At the one-shot HSE06 on r²SCAN+rVV10 orbitals and geometries level, a free-standing (111) slab of polar orthorhombic (Pca21) HfO2 with 10 cation layers (polar axis c, with 1 × (F⁻ added on the positive face and O replaced by F on the negative face) per 45 Å² cell) (remark: this method missed its lab check; the k-mesh can miss a band edge) shows an ionisation energy (from the bulk band edge, polarization's positive face) of 8.86 eV and an ionisation energy (from the bulk band edge, polarization's negative face) of 7.87 eV.